Calculated properties

H_i in an m-HfO2(010) stack between TiN(001) electrodes with 3.7 O/nm² in excess, in monoclinic HfO2, 4.5 Å from the outermost electrode plane at interface 1, 9.4×10¹³ cm⁻² | HSE06 (remark: one site in one model; only its sign was checked against measurements) | electron injection barrier shift (positive = EWF increase) 0.02 eV